Computed values

compound	space group	system	functional	remark	result
diamond (C)	-	Ge_C–C_i, in its lowest form at each charge	r2SCAN	-	P_min (q = -1, E_F at VBM), lowest principal value of the elastic dipole tensor P_ij (P > 0 for expansion) 36.9 eV; median eigenvalue of P_ij for q = -1 and E_F = E_v (positive = lattice expansion) 48.3 eV; highest principal component of the elastic dipole tensor, P_max (charge state -1, Fermi level at the valence band maximum, positive for expansion of the host) 97.3 eV
thermal ALD of CuAl2 on Al/Cu-terminated θ-CuAl2(101) from Cu(dmap)2, then AlH3(N(CH3)3)	-	doses: 10 Pa for 2 s then 100 Pa for 10 s, with 5 s purges, dmap: 1-dimethylamino-2-propoxide	a mean-field microkinetic model on rev-vdW-DF2 (worse than guessing on published processes)	this model missed its lab check; the precursor already loosens a ligand as it lands; the model has no sink for the precursor's carbon, so any that stays limits growth; some by-products' volatility is assumed; saturation is unsure, as dense layers rebuild the surface; the cycles deposit an excess of the co-reactant's metal, off the film's composition, with solid Al2O3 favoured; the co-reactant alone keeps depositing its own metal	net Al atom uptake per ALD cycle at 200 °C 37000 atoms/nm²; net Cu atom uptake per ALD cycle at 200 °C 1.4 atoms/nm²; net Al atom uptake per ALD cycle at 300 °C 760000 atoms/nm²; net Cu atom uptake per ALD cycle at 300 °C 1.4 atoms/nm²; net Al atom uptake per ALD cycle at 400 °C 5.7e+06 atoms/nm²; net Cu atom uptake per ALD cycle at 400 °C 3.6 atoms/nm²
reaction SiH3N(CH3)2* → N(CH3)2* + SiH3* on Si-terminated PtSi(011) (axes b < a < c) precovered with 5.1 F per nm²	-	1.58 nm² cell	RPBE//rev-vdW-DF2	the surface itself rearranges; the layer rearranges into a higher form than its reference, and a lower one may exist; any barrier to entering the layer is left out	transition-state level on the energy profile, with the gas-phase reactant as zero 1.60 eV
GaSb (space group F-43m) doped with 2.7×10²⁰ cm⁻³ Te occupying 1.56% of the Sb sublattice	-	periodic array of neutral dopants, at the undoped r2SCAN+rVV10 lattice	r2SCAN	not checked against measurements	Δ_SOC(E_F − E_C) for the undoped host with rigid bands at the same electron concentration n -0.004 eV
gaseous Ta((CH3)3CNH)Br4	-	-	ωB97X-D3(BJ)	-	dipole moment μ 4.80 D
the aqueous cleavage of the Si-N bond of Si(OSiH3)2(NH2)-NHSiH3 (a cluster model of silicon oxynitride) by HF with H3PO4	-	3 further explicit waters, etchant at 1 mol/L, its parts already together, associative path	ωB97M-V/SMD//B3LYP-D4	this method missed its lab check	complexation free energy at 25 °C (reactant complex minus separated reactants) 2.7 kJ/mol; ΔG‡(TS1) vs. separated reactants (Si–O formation, 25 °C) 9.6 kJ/mol; G(first intermediate, adduct) − G(separated reactants) at 25 °C -20.4 kJ/mol; Gibbs energy ΔG at 25 °C of transition state 2 (2 hydrogen transfers) referenced to infinitely separated reactants 3.3 kJ/mol; Gibbs energy ΔG of the 2nd intermediate (addition complex) relative to the infinitely separated reactants at 25 °C -24.2 kJ/mol; Gibbs energy at 25 °C of the third activated complex (formation of the Si–F bond and transfer of hydrogen) taking the separated reactants as zero 9.0 kJ/mol
wurtzite GaN	-	Au_i defect, charge +2, spin 1/2, about Cs symmetry, nucleus: N with 4 Ga at 1.92 to 1.95 Å, 2.91 Å from the atom with the most spin, mean of 2 alike	HSE06	-	¹⁴N principal hyperfine coupling constant (smallest in magnitude) 2.01 MHz; intermediate-magnitude principal value of the ¹⁴N hyperfine tensor 2.05 MHz; largest-magnitude principal value of the ¹⁴N hyperfine tensor 7.39 MHz; core-polarization correction to the ¹⁴N Fermi-contact hyperfine coupling -1.66 MHz
AlSb	F-43m	Sr on Al's site	r2SCAN+rVV10	-	Sr–Sb nearest-neighbour bond length for charge +1 3.12 angstrom; displacement of Sr from the lattice site in charge state +1 1.37 angstrom; Sr–Sb nearest-neighbour bond length for charge 0 3.03 angstrom; displacement of Sr from the lattice site in charge state 0 1.19 angstrom; Sr–Sb nearest-neighbour bond length for charge -1 3.05 angstrom; displacement of Sr from the lattice site in charge state -1 1.13 angstrom
ZnMgO2	Pmc21, no. 26	Ca_Mg defect, an ordered alloy	DD-RSH-CAM	the host's gap may be too wide	(0/+) donor level above the valence band 1.23 eV; (0/+) donor level below the conduction band 4.50 eV
α-cristobalite SiO2(101) surface with 2.4 OSi(CH3)3 and 2.4 OH groups per nm²	-	Cl atom (bonded to Nb; Cl-Nb 2.32 Å; one of 4 alike) of intact adsorbed NbCl5, coverage 0.61 per nm²	r2SCAN ΔSCF on r2SCAN+rVV10 geometries	its lab check passed, but had no case like this; one of several forms of this termination	Cl 2p3/2 binding energy (referenced to the vacuum level of the adsorbate-free surface, calibrated to one measured line) 203.86 eV
IrSi	Pnma	interstitial Cd	optB86b-vdW on r2SCAN geometries	not checked against measurements; it pushes an atom of Ir off its site	dissolution energy of Cd, referenced to bulk Cd 3.22 eV
O-deficient site (V_O) with added N close to the a-SiO2/a-InGaZnO4 interface	-	6.3 Å into the amorphous InGaZnO4 from interface 2	HSE06	one site in one model; shallow levels aren't counted; includes a wider rearrangement of the stack; a more oxidized form may be more stable; its depth differs with its charge	q(E_F = E_VBM), a-InGaZnO4 5 e; stable charge state at the CBM of amorphous InGaZnO4 -1 e
step in which adsorbed MoBr4 and adsorbed SiCl3 react to give adsorbed MoBr3 and adsorbed SiBrCl3 on Si-terminated Mo5Si3(110)	-	-	RPBE//rev-vdW-DF2	this method puts whole depositions too far uphill	reaction energy E_rxn, non-interacting separate adsorbates -0.87 eV
hydroxylated (0001) surface of hexagonal La2O3 with 10.0 OH groups per nm²	-	C atom (in C12H29N3Ta; bonded to 2 H, N and C; 2.4 Å above the adsorbate-free surface's top heavy atom; one of 3 alike) of the adsorbed product of the step O-H* + Ta(NtBu)(NEt2)3 → O-Ta(NtBu)(NEt2)2* + HNEt2, coverage 0.83 per nm²	HSE06 ΔSCF on r2SCAN+rVV10 geometries	not checked against measurements; one of several forms of this termination; the surface is metastable, as it has a lower form; the product may have lower forms; a little less sure, as it converged slowly	core-level C 1s binding-energy shift (relative to C bonded to 2 H, N and C in gaseous Ta(NtBu)(NEt2)3, a mean over 6 such atoms) -1.38 eV
Sr/Mo co-substituted HfO2 (monoclinic, P21/c) with cation fractions of 3.12% and 3.12%, respectively	-	stress-free, one quasi-random Hf30SrMoO64 cell	PBEsol	not checked against measurements	mean high-frequency relative permittivity 5.11
unsupported (100) nanosheet comprising 6 cationic layers of orthorhombic Pca21-ZrO2	-	polar axis c, 1×2 cell, bare, doped with 2 Sc for Zr and 1 O vacancy per 51 Å² cell, dopants in the outermost cation layer	PBEsol on r2SCAN+rVV10 geometries	not checked against measurements; the doped film is only metastable	Sc substitution energy, bixbyite-structure Sc2O3 consumed and monoclinic ZrO2 produced -0.040 eV per Sc; change in vacuum-level discontinuity on dopant incorporation (surface near the dopants minus remote surface) -0.28 eV
wurtzite ZnO	P6_3mc, No. 186	substitutional Tc impurity at the Zn site, charge +1, spin 2, about Cs symmetry, nucleus: O with 3 Zn at 1.95 to 1.98 Å and 1 Tc at 2.19 Å, 2.19 Å from the atom with the most spin	HSE06	-	isotropic part of the ¹⁷O hyperfine tensor -21.0 MHz; anisotropic ¹⁷O hyperfine coupling constant b (A∥ = a + 2b) -2.21 MHz; eQV_zz/h at the ¹⁷O nucleus -0.90 MHz; nuclear quadrupole coupling asymmetry η 0.42; site spin magnetisation (Voronoi-cell integration) 0.158 electrons; local s-channel spin population (PAW-sphere projection) 0.010 electrons
(111) face of germanium with one hydrogen atom chemisorbed on each outermost atom	-	gain peak (mostly the antisymmetric C-H stretch of CH3 bonded to N) in the infrared difference spectrum (after less before, reacting groups only, field normal to the surface, 20 cm-1 line width) of the step Ge-H* + Hf(NMe2)4 → Ge-Hf(NMe2)3* + HNMe2, 1.2 nm² cell	r2SCAN+rVV10	the product may have lower forms	harmonic vibrational wavenumber ν̃ 2995 cm^-1
Si/Sn-codoped ZrO2 in the antipolar Pbca phase, 3.12 cation% Si and 3.12 cation% Sn	-	stress-free, one quasi-random Zr30SiSnO64 cell	PBEsol	not checked against measurements	smallest of the three pseudocubic lattice parameters 5.012 angstrom; pseudocubic lattice parameter b_pc, with a_pc ≤ b_pc ≤ c_pc 5.070 angstrom; longest pseudocubic lattice parameter 5.229 angstrom
GaSb (space group F-43m) doped with 2.7×10²⁰ cm⁻³ Mg occupying 1.56% of the Ga sublattice	-	periodic array of neutral dopants, at the undoped r2SCAN+rVV10 lattice, no spin-orbit coupling	TASK on r2SCAN geometries	the same calculation in HSE06 missed its lab check	absorption-edge blueshift 0.313 eV; optical effective mass of holes m*_opt 0.302 m_0; unscreened plasma frequency 1.12 eV
unmodified anatase TiO2(101)	-	ligand transfer O* + CF4 → O-CF3* + F*, which hands F to a top Ti atom (originally bonded to 5 O), 1.55 nm² cell	HSE06-D3(BJ)//r2SCAN+rVV10	not checked against measurements	E_ads of the reactant prior to reaction (more negative = stronger binding) -0.22 eV; energy of the product relative to the separated reactants -1.20 eV
Ni interstitial defect in hydrogenated amorphous silicon nitride with excess Si (SiN:H, 13 at.% H)	-	charge +1, Fermi level at mid-gap, mean over cells' lowest sites	r2SCAN	not checked against measurements; the glass is a bond-switching model; the glass settled further in some cells	E_sol (ref. bulk Ni) 1.66 eV; solution energy referenced to the isolated Ni atom -2.93 eV
H scission step SiH3OC(CF3)(CHC(CF3)(O))* → SiH2OC(CF3)(CHC(CF3)(O))* + H* on the (100) facet of Rh	-	-	rev-vdW-DF2	it probably has a faster way to split; the saddle is mainly another motion than the bond's breaking	Si-H bond length in the transition state (breaking bond) 1.58 angstrom; ν_imag of the transition state (magnitude, slab frozen) 78 cm^-1; total net Bader charge of the adsorbed species in the TS geometry -0.71 e; E_ZPE(TS) − E_ZPE(IS) -0.06 eV
normal As–As bond in the vicinity of the GaAs(001)/Al2O3 interface (GaAs with As termination)	-	1.0 Å into the GaAs from interface 1, the upper As-terminated (001) face of GaAs against Al2O3, total charge 0, reaction: among the atoms of As-As + HF, a step that breaks As-H and forms As-H	HSE06	one path at one site in one model; not checked against measurements	energy of the initial state with respect to the neutral site plus free HF -1.84 eV; energy of the reaction-path end point relative to the neutral site and HF at infinite separation -1.29 eV
Al vacancy in the near-interface region of Si3N4 on polar-face Al0.25Ga0.75N	-	3.2 Å into the Al0.25Ga0.75N from interface 1, the metal face, (0001), of Al0.25Ga0.75N against Si3N4, at a site bonded to 4 N	HSE06	one site in one model	total spin magnetisation in charge state 0 3 μB; nearest N–N spacing across the vacancy for q = 0 3.45 angstrom; peak single-atom spin from Hirshfeld population analysis, on N, in the 0 charge state 0.74 μB
Al	Fm-3m, no. 225	kink in the close-packed A ledge with a square microfacet on the (111) surface plane, unreconstructed, from the vicinal (9 7 13) surface with kinks 7.1 Å apart and terraces 9.5 Å wide, for the Al atom with 8 neighbours within 3.41 Å	PBEsol	-	z − z_bulk (z along the outward normal of the vicinal surface) -0.02 angstrom; average bond length change relative to bulk -0.3 %
hydroxyl-covered β-Ga2O3(010) slab with 5.8 terminal and 5.8 bridging OH per nm² of surface	-	surface Ga atom (bonded to 4 O, and to 2 O of the adsorbate; 1.9 Å below the adsorbate-free surface's top heavy atom) beside the adsorbed product of the step OH* + AcOH → OAc* + H2O, coverage 0.73 per nm²	HSE06 ΔSCF on r2SCAN+rVV10 geometries	its lab check passed, but had no case like this; the product may have lower forms	Ga 2p3/2 CLS relative to the substrate component 0.07 eV
uncovered (111) face of platinum	-	surface Pt atom (bonded to 9 Pt, and to Cl of the adsorbate; level with the adsorbate-free surface's top heavy atom; one of 4 alike) beside the adsorbed product of the step AlCl3 → AlCl2* + Cl*, coverage 0.94 per nm²	PBEsol ΔSCF on r2SCAN+rVV10 geometries	its lab check passed, but had no case like this; the program warned about the relaxation's electronic state; the product may have lower forms	Pt 4f7/2 binding energy (referenced to the Fermi level, calibrated to one measured line) 70.93 eV; Pt 4f7/2 CLS relative to the substrate component -0.13 eV
Si2H6* → SiH3SiH2* + H* step on Si-terminated t-MoSi2(112) at a PF3 precoverage of 4.0 nm⁻²	-	1.24 nm² cell	RPBE//rev-vdW-DF2	the layer has a lower arrangement that the search missed; the surface itself rearranges; counts from the reactant's rearranged layer; the top may be too high, as its layer is in a higher form than the reactant's; the search may have missed a lower arrangement of the layer; it binds differently on the clean surface	E_TS(covered) − E_TS(clean), both relative to the gas phase 0.22 eV
rearranged form of amorphous HfO2 with F, then modified (O replaced by 2 F: 3.3 per nm²)	-	recoil ejection of HfF from the surface, kick along the outward normal to the group HfF as a whole, which has 6 Hf-F bonds to the surface and whose Hf lies 1.82 Å below the highest atom, 1.19 nm² cell at 0 K, one trajectory after a recoil of 15.9 eV	r2SCAN molecular dynamics	may be off, as the trajectory didn't conserve energy well; a learned potential made the glass	emission angle θ with respect to the surface normal as the HfF5 comes clear 17 degrees; surface-parallel component of the HfF5 translational energy at escape 0.40 eV; kinetic energy of HfF5 in its center-of-mass frame as it clears the surface 1.36 eV; kinetic energy in the slab upon escape of the HfF5 species 1.64 eV; maximum atomic displacement in the slab as the HfF5 clears the surface 1.85 angstrom
reaction TiCpCl3* + H* → TiCpCl2* + HCl* on Si-terminated TiSi(210) (axes b < c < a)	-	-	optB88-vdW//rev-vdW-DF2	this method puts whole depositions too far uphill	reaction energy E_rxn, non-interacting separate adsorbates 0.83 eV
Al2MgO4 spinel	Fd-3m, no. 227	Ce_Al defect	HSE06	less sure for a partly filled d or f shell; a charge may not be stable; the host's gap may be too narrow; not checked against measurements	(-/0) acceptor level above the valence band 7.09 eV; (-/0) acceptor level below the conduction band 0.09 eV